Computed values

Within r²SCAN+rVV10, Sc5Al2N7 [R-3m] is found to have a direction-averaged hole mass m_h (harmonic mean) of 0.433 m_0. ordered Cd₀.₅Hg₀.₂₅Zn₀.₂₅Se [#25] was studied in GLLB-SC, where its direction-averaged hole mass m_h (harmonic mean) equals 0.176 m_0. Within DFT-PBEsol, BeZnSn2As4 [I-4] is found to have a direction-averaged hole mass m_h (harmonic mean) of 0.078 m_0. Within DFT-PBEsol, CuCNSe [#160] is found to have a direction-averaged hole mass m_h (harmonic mean) of 0.472 m_0, a polycrystalline shear modulus in the Voigt-Reuss-Hill approximation of 14.92 GPa, a Young's modulus (Voigt–Reuss–Hill average) of 40.54 GPa, a stiffness matrix element C11 of 53.42 GPa and a stiffness matrix element C12 of 31.00 GPa. ordered Ga₀.₈Al₀.₂N [#82] was studied in mTASK, where its direction-averaged hole mass m_h (harmonic mean) equals 0.454 m_0. ordered Mg₂In₀.₅Ga₀.₅SbN₄ [#6] was studied in DFT-r2SCAN, where its direction-averaged hole mass m_h (harmonic mean) equals 0.523 m_0, its maximum phonon frequency at Γ (simulation cell) equals 725.8 1/cm and its Mg₂InSbN₄–Mg₂GaSbN₄ mixing energy (Pmn21 endmembers as reference) equals 8.495 meV/atom. Rb₅H₄Cl [#71] was studied in DFT-r2SCAN (remark: doubtful), where its direction-averaged hole mass m_h (harmonic mean) equals 1.721 m_0. Within r²SCAN+D3(BJ), CaLaAsS [#160] is found to have a direction-averaged hole mass m_h (harmonic mean) of 0.614 m_0. MgB2GeN4 [I-42m] was studied in DFT (LDA) (remark: doubtful), where its direction-averaged hole mass m_h (harmonic mean) equals 0.695 m_0. Ba₂MgS₂Br₂ [#139] was studied in DFT-r2SCAN, where its direction-averaged hole mass m_h (harmonic mean) equals 0.820 m_0. Within DFT-r2SCAN, K₂O (potassium monoxide) [#62] is found to have a direction-averaged hole mass m_h (harmonic mean) of 3.240 m_0. GaAl₅P₅As [#8] was studied in TASK, where its direction-averaged hole mass m_h (harmonic mean) equals 0.384 m_0. Within r²SCAN+D3(BJ), In2Te5(I) [Cc] (remark: doubtful) is found to have a direction-averaged hole mass m_h (harmonic mean) of 0.387 m_0. Within DFT-r2SCAN, ordered Al₀.₂₅Sc₀.₂₅In₀.₅N [#65] (remark: doubtful) is found to have a direction-averaged hole mass m_h (harmonic mean) of 0.467 m_0. Within GAM, Li₃PO₄ (trilithium phosphate) [#121] (remark: doubtful) is found to have a direction-averaged hole mass m_h (harmonic mean) of 4.024 m_0. Within DFT (LDA), Sn₃N₄ (tin(IV) nitride) [#62] (remark: doubtful) is found to have a direction-averaged hole mass m_h (harmonic mean) of 1.663 m_0.